Calculated properties

We ran PBEsol at r2SCAN's lattice on a vacancy of Ga next to interstitial H in CuAu-I ordered InGaAs2 [P-4m2] (In and Ga in alternate (001) planes (the real alloy is mostly random), charge -2, Cs symmetry, local vibrational mode: the highest of 3, mainly a stretch of As-H) and found that its harmonic wavenumber for a supercell of 64 lattice sites with single-k-point sampling is 2057 cm-1.
We ran RPBE//rev-vdW-DF2 on the elementary step RuCl(CO)₃* → Ru(CO)₃* + Cl* at the Al/Ru-terminated (110) surface of RuAl (remark: this method puts whole depositions too far uphill) and found that its reaction energy relative to isolated adsorbed species, without coadsorbate interactions is 0.04 eV.
When grain-boundary diffusion of As along the Σ11 (113)[1-10] symmetric tilt boundary of fcc Rh is calculated with DFT (PBEsol) (remark: the same calculation in r2SCAN missed its lab check), the energy of As in the substitutional position above its ground-state configuration there is 0.00 eV, the energy of the As_Rh–V_Rh pair relative to the most stable As state there is 1.39 eV and the energy difference between the As interstitial or interstitialcy and the most stable state of As there is 1.93 eV.
We ran r2SCAN ΔSCF on r2SCAN+rVV10 geometries on an O atom (in C12H28HfO4; bonded to C and Hf, and to Si of the surface) of reacted Hf(OiPr)4 (split into C9H21HfO3 (on O) and C3H7O (on Si)) on CH₃-functionalized a-SiO₂ with 4.1 Si-CH₃ sites per nm² (surface coverage 0.34 nm⁻²) (remark: its lab check passed, but had no case like this; one small patch, and a learned potential made the glass; other products may be lower) and found that its O 1s binding energy (referenced to the vacuum level of the adsorbate-free surface, calibrated to one measured line) is 537.61 eV, its O 1s chemical shift referenced to the substrate's own O 1s line is 0.27 eV, its ΔBE_initial(O 1s) vs. substrate peak is 0.59 eV and its final-state contribution to the O 1s core-level shift relative to the substrate peak is -0.32 eV.
We ran HISS on an Au-for-Zr substitution in baddeleyite (ZrO₂) (overall spin moment 1 μB when the defect charge is -2, 0 μB when it is -3, metastable arrangement when it is -3) (remark: such values missed their lab check) and found that its vertical emission energy for radiative electron capture at charge state -2 is 0.34 eV and its E_opt (vertical), electron photoionization to the conduction band from charge -3 is 3.37 eV.
When W on Hf's site near the interface of amorphous HfO2 on monolayer WSe2 (5.9 Å into the amorphous HfO2 from interface 1, at a site bonded to 7 O) is calculated with HISS (remark: one site in one model; shallow levels aren't counted), the equilibrium charge state at E_F = E_VBM of monolayer WSe₂ is 2 e and the thermodynamically stable charge state q at E_F = E_c of monolayer WSe₂ is 0.00 e.
We ran DD-r2SCAN on a complex of O in an interstitial position and O in an interstitial position in β-Si₃N₄ (overall spin moment 0 μB when the defect charge is 0, 1 μB when it is -1, metastable arrangement when it is 0) (remark: such values missed their lab check) and found that its photoluminescence linewidth at 0 K for recombination of a conduction-band electron with the defect in charge state 0 is 0.61 eV and its PL FWHM (0 K, hole capture, initial charge -1) is 0.61 eV.
We ran LDA + Kubo-Greenwood on PBEsol geometries on zinc atoms randomly occupying ruthenium lattice sites in Ru [P6₃/mmc, No. 194] (N_defects/N_sites = 12.0/100, static ions, directional average) and found that its residual electrical resistivity is 64.1 uOhm cm and its concentration-normalised residual resistivity of the defects is 5.4 μΩ cm per % of sites.
When interstitial H in amorphous SnO2 (charge +1, as a hydroxyl whose O is bonded to Sn at 2.16 Å, Sn at 2.20 Å, Sn at 2.48 Å, with the next O 2.17 Å from H) is calculated with r2SCAN meta-GGA (remark: a learned potential made the glass; this method's wavenumbers just missed their lab check), the harmonic ν(O-H) is 3564 cm-1, the O–H bond length is 0.977 Å and the H Bader charge is 0.62 e.
We ran HISS on F at an interstitial site in a-In₂O₃ (at a site where it rests at charge -1 as a fluoride ion, with F bonded to In at 2.20 Å, In at 2.27 Å, In at 2.45 Å, In at 2.48 Å, Fermi level at the conduction band minimum, against ½F2) (remark: a learned potential made the glass; not checked against measurements; one site in one model) and found that its charged-state formation energy (q = -1) is -2.99 eV.
We ran r2SCAN meta-GGA on a Ga atom (with a share of the trapped electrons; neighbours O at 1.87, 1.96 and 2.21 Å; nearest metal In at 2.68 Å; 1.25 Å from the defect) at an O vacancy (charge 0; the missing O was bonded to 1 In and 2 Ga; nearest metals Ga at 1.2 Å, In at 2.2 Å, Ga at 2.6 Å, Ga at 2.8 Å and Ga at 3.5 Å) in amorphous InGaO_x (In/Ga = 1/2) (remark: not checked against measurements; a learned potential made the glass; with the core hole its sign may differ) and found that its initial-state Ga 1s core-level binding energy shift relative to the Ga average in the defect-free film is 0.07 eV and its ΔE_B(Ga 1s, initial state) with respect to the same site in the defect-free cell is 0.05 eV.
When N on O's site next to P on Si's site in HfSiO4 [I41/amd] (charge -2, atom: P with 1 N at 1.56 Å, 2 O at 1.63 Å and 1 Si at 2.29 Å, part of the defect) is calculated with PBEsol ΔSCF on r2SCAN geometries (remark: such values missed their lab check, which had only other elements), the P 2p XPS chemical shift vs. P on the Si site (q = +1) is -3.93 eV.
When a surface Hf atom (bonded to 7 O; 1.6 Å below the adsorbate-free surface's top heavy atom) beside intact adsorbed GeCl4 on hydroxylated (-111) face of monoclinic-phase HfO₂ bearing 2.3 terminal and 2.3 bridging OH groups per square nanometer (surface coverage 0.76 nm⁻²) is calculated with PBEsol ΔSCF on r2SCAN+rVV10 geometries (remark: its lab check passed, but had no case like this; at best metastable, as a reacted form is lower; less sure for a transition metal in a compound), the Hf 4f7/2 chemical shift referenced to the substrate's own Hf 4f7/2 line is 0.23 eV.
When initially bare monoclinic WO3(001), after adsorbing 3.7 HF per nm² (1.08 nm² cell) is calculated with RPBE//r2SCAN+rVV10, the change in the vacuum level from the unmodified surface, with potentials aligned deep in the slab is 0.09 eV.
When the reaction AsH2C(CH3)3(g) → AsHC(CH3)3* + H* (dissociative adsorption; AsHC(CH3)3 goes to the Ge atom and H to the Sn atom) at neighbouring atoms of two dimers in one row (bare Ge and bare Sn) on 2×1-reconstructed clean Ge(001) (2.56 nm² slab cell) is calculated with r2SCAN+rVV10, the R(As-Ge) in the transition-state geometry, new bond is 2.47 Å, the R(H-Sn) in the transition-state geometry, new bond is 1.98 Å, the TS bond length of the As–H bond that is cleaved is 1.87 Å and the lower limit of the transition-state imaginary frequency is 492 cm-1.
We ran PBEsol on rescaled r2SCAN geometries on the bound B–vacancy pair, with the vacancy on the N site, in Ti₂CN [I4₁/amd, No. 141] (B coordinated by 6 Ti, one C_N antisite, vacancy formation included, B referenced to α-rhombohedral B, removed N referenced to elemental N) (remark: not checked against measurements) and found that its solution energy without ZPE correction is 2.99 eV.